Calculated properties

r²SCAN gives a Ga atom (bonded to 4 O; 3.68 Å from the defect) at an O vacancy (charge +2; the missing O was bonded to 3 In; nearest metals In at 2.2 Å, In at 2.3 Å, In at 2.6 Å, Ga at 3.3 Å and Zn at 3.7 Å) in low-density amorphous InGaZnO4 (4.75 g/cm³) (remark: not checked against measurements; a learned potential made the glass; includes a lasting rearrangement of the glass; without the cell's charged background, about 0.2 eV higher per unit of positive charge; with the core hole its sign may differ) a Ga 1s binding energy shift in the initial-state approximation, relative to the Ga mean in the pristine film of 0.00 eV and a Ga 1s binding energy shift in the initial-state approximation, relative to the same atom without the defect of -0.13 eV.